W(110) (clean surface), reaction Hf(MeCp)2Me(OMe) → C14H19HfO* + H* (by C-H scission; Hf(MeCp)2Me(OMe) = methoxo(methyl)bis(methylcyclopentadienyl)hafnium) at a full inhibitor layer of ethanol (bound by EtOH → C2H5O* + ½ H2; 6.7 per nm²), less one molecule per cell,, 1.48 nm² cell | r²SCAN+rVV10 (remark: not checked against measurements; the reference layer relaxed to a lower form) | ETS − E(separated reactants): 1.37 eV | activation barrier from the adsorbed state: 2.09 eV | shift of the transition-state energy by the inhibitor, inhibited less uninhibited surface, each at its best site: 4.31 eV
wurtzite InN, In-site Zn, charge -1, no free-carrier scattering, 1e20 defects/cm³, averaged over directions | r²SCAN + T-matrix and Boltzmann transport (remark: this method missed its lab check on dopants that give free carriers; the defect's scattering is probably a little low) | phonon thermal conductivity at 200 K: 133 W/m-K | phonon thermal conductivity at 400 K: 64.5 W/m-K | phonon thermal conductivity at 600 K: 41.5 W/m-K
Pt₂YSi₂ (space group I4/mmm), r2SCAN structure | LAK + Boltzmann transport with a constant mean free path (remark: the same calculation in r2SCAN missed its lab check) | Hall carrier concentration nH at 295 K (from the magnitude of the mean RH): 5.80 ×10²² cm⁻³ | μ_Hall/ℓ (T = 295 K, MFP ℓ in nm): 0.960 cm²/Vs
the reaction Al(N(CH3)2)3I* → Al(N(CH3)2)2I* + N(CH3)2* on Al-terminated γ-TiAl(110) | RPBE//rev-vdW-DF2 (remark: this method puts whole depositions too far uphill) | reaction energy for separately adsorbed reactants and products: -0.74 eV
RuAl (space group Pm-3m), interstitial N, under 1 bar of N2, if no compound forms | r²SCAN+rVV10 on rescaled r²SCAN geometries (remark: not checked against measurements) | log₁₀ ceq (dissolved N atoms per host atom, T = 100 °C): -8.9 | log₁₀ ceq (dissolved N atoms per host atom, T = 400 °C): -6.9 | log₁₀ ceq (dissolved N atoms per host atom, T = 800 °C): -5.9
Si₀.₅Ge₀.₅(100)(2×1) with one Cl per dimer atom, etch step (*Si)SiCl3 + *Ge-Cl → *Si-*Ge + SiCl4(g) (SiCl4 leaving, with a neighbour's Cl; once the site has reacted with 2 Cl2), 1.22 nm² cell | transition-state theory on RPBE//r²SCAN+rVV10 (remark: r2SCAN+rVV10 missed its lab check on barriers; includes the strain of a crowded layer; one random arrangement of the alloy) | log10 of the rate constant for crossing the barrier (in s⁻¹) at 25 °C: 10.9 | log10 of the rate constant for crossing the barrier (in s⁻¹) at 250 °C: 11.8 | log10 of the rate constant for crossing the barrier (in s⁻¹) at 600 °C: 12.3
Mo (space group Im3̄m), N interstitial migration, under 1 bar of N2, as if the solution stayed dilute and no compound formed | PBEsol + harmonic transition-state theory on rescaled r²SCAN geometries and vibrations (remark: the same calculation in r2SCAN missed its lab check on diffusivities) | log₁₀[Φ/(atoms m⁻¹ s⁻¹)] at 100 °C: 2.3 | log₁₀[Φ/(atoms m⁻¹ s⁻¹)] at 400 °C: 9.3 | log₁₀[Φ/(atoms m⁻¹ s⁻¹)] at 800 °C: 12.6
w-AlN, N vacancy, charge +2, spin 1/2, about C3v symmetry, nucleus: Al with 4 N at 1.87 to 1.92 Å, 2.97 Å from the atom with the most spin, mean of 6 alike | r²SCAN on HSE06 geometries | N↑ − N↓ in the atom's Voronoi cell: 0.003 electrons
LuRu3B2 (space group P6/mmm), r2SCAN structure | DFT-r2SCAN | specific Sharvin conductance, (0001) plane: 0.790 ×10¹⁵ S/m² | specific Sharvin conductance, (101̄0) plane: 0.582 ×10¹⁵ S/m² | specific Sharvin conductance, (112̄0) plane: 0.583 ×10¹⁵ S/m² | specific Sharvin conductance, (101̄1) plane: 0.747 ×10¹⁵ S/m²
amorphous oxide with a metal composition of In:Ga:Zn = 1:1:2, O atom (neighbours Zn at 1.97 Å (which has 3 O), Zn at 2.03 Å (4 O), In at 2.17 Å (5 O), In at 2.43 Å (4 O); 3.01 Å from the defect) at an O vacancy (charge +1; the missing O was bonded to 1 In and 2 Zn; nearest metals Zn at 1.9 Å, In at 2.0 Å, Zn at 2.4 Å, Zn at 2.8 Å and In at 3.4 Å) | HSE06 on r²SCAN geometries (remark: a learned potential made the glass; this form is never the stable one in HSE06) | l = 0 component of the spin population in the atom's PAW augmentation sphere: 0.009 electrons | α minus β p-electron population in the atom's PAW sphere: 0.063 electrons
bare Ru(0001) slab, surface Ru atom (bonded to 9 Ru, and to O of the adsorbate; 0.1 Å above the adsorbate-free surface's top heavy atom) beside intact adsorbed acetic acid, coverage 0.99 per nm² | r²SCAN on r²SCAN+rVV10 geometries | ground-state q_Bader(Ru): 0.14 e | Q_Bader of Ru (final state, incl. core-hole charge): -0.14 e
2H-WS₂, W-site Sr | r²SCAN+rVV10 (remark: this charge state isn't settled) | Bader charge of the Sr atom in charge state -2: 1.25 e
substitutional Ni at the Rh site 0.2 Å below the Al/Rh-terminated RhAl(110) surface | rev-vdW-DF2 | signed vertical distance of Ni above the clean slab's top atoms: -0.26 Å | Ni displacement from the ideal lattice site: 0.07 Å | distance between Ni and the closest Al atom: 2.44 Å | distance between Ni and the closest Rh atom: 2.88 Å | Ni Bader charge: -1.06 e | maximum host-atom displacement: 0.04 Å
hexagonal La₂O₃, La-site Gd | DD-RSH-CAM | minimum Gd–O interatomic distance in charge state +2: 2.23 Å | displacement of Gd from the lattice site in charge state +2: 0.31 Å | minimum Gd–O interatomic distance in charge state 0: 2.29 Å | displacement of Gd from the lattice site in charge state 0: 0.06 Å | minimum Gd–O interatomic distance in charge state -1: 2.26 Å | displacement of Gd from the lattice site in charge state -1: 0.07 Å
TS of the protolysis SiHCl₃(g) + CH₃CH(CH₃)OH(g) → SiHCl₂OCH(CH₃)₂(g) + HCl(g), singlet path | ωB97X-D3(BJ) | breaking Si–Cl bond length: 2.60 Å | Mayer bond order of the breaking Si–Cl bond: 0.50 | breaking H–O bond length: 1.07 Å | Mayer bond order of the breaking H–O bond: 0.63 | r(Si–O) for the bond being formed: 1.75 Å | BO_Mayer(Si–O) of the forming bond: 0.85
vapor-phase elimination of atomic Cl from TiCl₃(NCO) to give TiCl₂(NCO) | ωB97M-V//ωB97X-D3(BJ) (remark: not checked against measurements) | bond dissociation energy at 0 K: 3.68 eV
borophosphosilicate glass with three B and two P to 14 Si (modelled as Si28B6P4O75), reaction P-O + NH3 → P-NH2 + H-O of one molecule with one P-O bond, at one 1.58 Å bond picked for a low transition state and for a low product, with the attacked P bonded to 4 O, and the leaving O to 1 P and 1 Si at an angle of 122° to the bond | r²SCAN+rVV10 (remark: barely checked against measurements; the glass is a bond-switching model; other bonds change too; probably about 0.2 eV too low, to judge by coupled cluster on molecules; includes the molecule's move from another atom, where it may react more easily) | transition-state energy above the molecule's lowest state beside the bond: 1.94 eV
N replacing O in the TiN(001)/m-HfO₂(010)/TiN(001) MIM stack, 7.0 Å from the electrode's outer plane at interface 1, in the monoclinic HfO2, at a site bonded to 3 Hf, 9.4×10¹³ per cm² | DFT-r2SCAN (remark: one site in one model; includes a wider rearrangement of the stack; not checked against measurements) | defect formation energy at the electrode Fermi level, referenced to N₂ and O₂ molecules: 2.19 eV
Cu(111) (clean surface), reaction HfCp(NMe2)3 → C11H22HfN3* + H* (by C-H scission; HfCp(NMe2)3 = (cyclopentadienyl)tris(dimethylamido)hafnium) at a full inhibitor layer of methanethiol (bound by MeSH → CH3S* + ½ H2; 6.1 per nm²), less one molecule per cell,, 1.48 nm² cell, gas at 10 Pa | transition-state theory on r²SCAN+rVV10 (remark: not checked against measurements; a product has no bond to the surface, and might desorb; an unconfirmed saddle; assumes that the H is carried off; the inhibitors move aside, over an unknown barrier; with estimated vibrations) | log10 of the net rate per site in s⁻¹ at 150 °C, ignoring competing reactions: -2.0 | log10 of the net rate per site in s⁻¹ at 250 °C, ignoring competing reactions: -2.1 | log10 of the net rate per site in s⁻¹ at 350 °C, ignoring competing reactions: -2.2
amorphous oxide with a metal composition of In:Ga:Zn = 1:3:6, O atom (bonded to 1 In, 1 Ga and 2 Zn at 2.01 to 2.21 Å), defect-free, quenched sample 4 | r²SCAN with semicore states (remark: such values missed their lab check; a learned potential made the glass) | NQCC C_Q for ¹⁷O: -2.26 MHz
alpha-quartz SiO₂, H–vacancy defect pair (Hᵢ–V_O), charge 0, spin 1/2, about C1 symmetry, nucleus: O with 2 Si at 1.62 to 1.64 Å, 1.64 Å from the atom with the most spin | DFT-HSE06 (remark: this charge is never the stable one) | net p-electron spin within the atom's projector augmented-wave sphere: 0.052 electrons
amorphous Si2N2O, reaction Si-N + HF → Si-F + H-N of one molecule with one Si-N bond, at one 1.75 Å bond picked for a low transition state, with the attacked Si bonded to 4 N, and the leaving N to 3 Si at angles of 115° and 154° to the bond, in the product | r²SCAN+rVV10 (remark: a learned potential made the glass; the attacked bond doesn't fully break) | internuclear distance r between the attacked silicon and the leaving nitrogen: 1.96 Å | internuclear distance r between the attacked silicon and the fluorine of the attacking molecule: 1.82 Å | distance d(F–H) between the molecule's F and the H being transferred: 1.75 Å | distance between the leaving-group nitrogen and the transferring hydrogen: 1.03 Å
CoSi₂ (space group Fm3̄m), Co-site B | DFT-r2SCAN | relaxation volume in a 192-site supercell: -4.5 Å^3 | nearest defect atom–Si distance: 2.29 Å | net atomic charge of the B defect atom from Bader analysis: -1.55 e
hydroxylated α-Al₂O₃(0001) (15.3 bridging OH/nm²), band of the O-H stretch of OH bonded to two Al (the lower in wavenumber of 2 such; one mode per cell) at the reacting site before the step O-H* + SiMe3(NMe2) → O-SiMe3* + HNMe2, 1.4 nm² cell | rev-vdW-DF2 (remark: not checked against measurements) | out-of-plane IR intensity per cell: 6.2 km/mol